First-principles data

At the RPBE level, a trigonal Ir2Pd(0001) slab (space group P-3m1, #164) (slab: large) shows an adsorption energy of F by RPBE of 0.59 eV.
At the RPBE level, a trigonal Ru3Rh(0001) slab (space group P-3m1, #164) (slab: large) shows an adsorption energy of F by RPBE of -0.08 eV.
At the RPBE level, a hexagonal FeNiP(11-21) slab (space group P-62m, #189) (slab: large) shows an adsorption energy of F by RPBE of -0.32 eV.